DFT results

With PET-MAD, harmonic, on a structure that the potential relaxed and DFT didn't, we obtain for orthorhombic Y₂Ca₂O₅ [Cmcm, no. 63] a lowest optical phonon at Γ (negative if imaginary) by a learned potential of 21 cm⁻¹, a highest phonon at Γ without the LO shift by a learned potential of 596 cm⁻¹, a lowest phonon among the waves that double the cell (negative if imaginary) by a learned potential of 14 cm⁻¹, a most imaginary phonon (negative, or 0 if there is none) by a learned potential of 0 cm⁻¹, a top of the phonon spectrum by a learned potential of 596 cm⁻¹ and a mean phonon frequency by a learned potential of 297 cm⁻¹.